Calculated properties

Crystal, Space group, Case, Theory, Remark, Result
zinc blende ZnSe, "F4̄3m, no. 216", "under uniaxial strain of +3% in the [111] direction, other dimensions fixed", DFT-r2SCAN, -, "energy relative to the unstrained cell 7.194 meV/atom; uniaxial stress, positive in tension 3.487 GPa"
FeSeS, "Pmn2₁, no. 31", shear strain of +0.75% between the [010] and [001] directions, vdW-DF-C09, -, energy relative to the unstrained cell 0.350 meV/atom; shear stress 0.994 GPa
2H-SiC, -, "ε_[112̄0] = -0.5%, uniaxial", Tersoff (force field), -, "energy relative to the unstrained cell 0.397 meV/atom; uniaxial stress, positive in tension -2.529 GPa"
Si, Ia-3, +5.4% shear strain between [001] and [110], SCC-DFTB (tight binding), -, energy relative to the unstrained cell 8.614 meV/atom; shear stress 2.779 GPa
ZnSiPSb, "Cc, no. 9", "(001) plane strained biaxially by +1.5%, remaining dimensions unchanged", DFT-r2SCAN, -, "energy relative to the unstrained cell 5.069 meV/atom; mean in-plane stress, positive in tension 2.294 GPa"
beta-Si₃N₄, -, under biaxial strain of +0.5% in the (0001) plane, DFT-PBEsol, -, "energy relative to the unstrained cell 0.894 meV/atom; mean in-plane stress, positive in tension 2.722 GPa"
LaLuCu₂O₂Se₂, "P4mm, no. 99", under biaxial strain of -2% in the (100) plane, DFT-PBEsol, -, "energy relative to the unstrained cell 7.221 meV/atom; mean in-plane stress, positive in tension -3.631 GPa"
t-ZrO₂, -, under biaxial strain of +2% in the (100) plane, DFT-PBEsol, -, "energy relative to the unstrained cell 7.099 meV/atom; mean in-plane stress, positive in tension 5.184 GPa"
In₂TiF₆, "C2/m, no. 12", shear strain of +1.5% between the [001] and [010] directions, DFT-r2SCAN, doubtful: it relaxed to a cell whose proportions differ from the given one's by over 8%, energy relative to the unstrained cell 0.048 meV/atom; shear stress 0.057 GPa
AlSiP, R3m, "+2.25% biaxial strain in the (11-20) plane, other dimensions held", DFT-PBEsol, -, "energy relative to the unstrained cell 13.15 meV/atom; mean in-plane stress, positive in tension 4.406 GPa"
CaRu₂GeAs, "I4mm, no. 107", under biaxial strain of +0.5% in the (100) plane, PET-OMat-S (machine-learned potential), -, "energy relative to the unstrained cell 0.540 meV/atom; mean in-plane stress, positive in tension 0.928 GPa"
K₂Ag₂ThS₄, "C2/m, no. 12", "ε_[100] = -0.8%, uniaxial", SevenNet-0 (machine-learned potential), -, "energy relative to the unstrained cell 0.270 meV/atom; uniaxial stress, positive in tension -0.418 GPa"
Tl₂HgSiSe₄, "I4̄2m, no. 121", shear strain of +3.6% between the [110] and [001] directions, SevenNet-0 (machine-learned potential), -, energy relative to the unstrained cell 0.132 meV/atom; shear stress 0.080 GPa
CaGe, "Cmcm, no. 63", under biaxial strain of +1.5% in the (001) plane, MACE-MPA-0 (machine-learned potential), -, "energy relative to the unstrained cell 3.442 meV/atom; mean in-plane stress, positive in tension 1.423 GPa"
BaSiN2, I-42d, +1.6% biaxial strain in the (110) plane, BLYP, -, "energy relative to the unstrained cell 3.380 meV/atom; mean in-plane stress, positive in tension 2.167 GPa"
GaAlAsSb, Pmc21, +0.5% biaxial strain in the (100) plane, PET-MAD-S 1.6+D3(BJ) (machine-learned potential), -, "energy relative to the unstrained cell 0.539 meV/atom; mean in-plane stress, positive in tension 0.655 GPa"